Compound	Symmetry	System	Method	Remark	Lowest plasmon energy for the electric field along the most conductive direction or averaged over directions [eV]
Tb₈P₂S₇	P3̄1m, no. 162	-	r2SCAN, for the best-conducting or the mean polarisation	-	1.94
Ca4YO5	I4/m	-	r2SCAN, for the best-conducting or the mean polarisation	-	2.02
La₂OTe₄	Amm2, no. 38	-	r2SCAN, for the best-conducting or the mean polarisation	above a zero of ε1 at 2.57 eV that is too damped to count	14.51
ScTe₃	Cmcm, no. 63	-	r2SCAN+rVV10, for the best-conducting or the mean polarisation	-	5.95
SnZnLi	F4̄3m, no. 216	-	r2SCAN, for the best-conducting or the mean polarisation	-	2.40
Hf₃Te₂	I4/mmm, no. 139	-	r2SCAN, for the best-conducting or the mean polarisation	above a zero of ε1 at 0.90 eV that is too damped to count	18.27
Hf₂CI₂	P3̄m1, no. 164	-	r2SCAN, for the best-conducting or the mean polarisation	above a zero of ε1 at 0.71 eV that is too damped to count	19.36
CaSrF	P4/nmm, no. 129	-	r2SCAN, for the best-conducting or the mean polarisation	-	3.38
HfGaNI	Cmcm, no. 63	-	r2SCAN+rVV10, for the best-conducting or the mean polarisation	-	2.35
SrNbO3	Pnma	-	r2SCAN, for the best-conducting or the mean polarisation	-	2.22
Ti3O5	C2/m	wavelength: 555, thickness: 200	r2SCAN, for the best-conducting or the mean polarisation	above a zero of ε1 at 1.35 eV that is too damped to count	11.79
In₄AuLa	Cmcm, no. 63	-	r2SCAN, for the best-conducting or the mean polarisation	-	11.24